Simulation summary

bare MgO(100), surface Mg atom (bonded to 5 O, and to F of the adsorbate; 0.2 Å above the adsorbate-free surface's top heavy atom; one of 2 alike) beside reacted NF3 (split into FN (on Mg and O) and 2 × F (on Mg)), coverage 0.71 per nm²; PBEsol ΔSCF on r²SCAN+rVV10 geometries (remark: its lab check passed, but had no case like this; its calibration, in a metal, may not carry over; other products may be lower); Mg 2p3/2 core-level binding energy (CLBE, from the surface's pre-adsorption vacuum level, aligned to one measured peak) 53.57 eV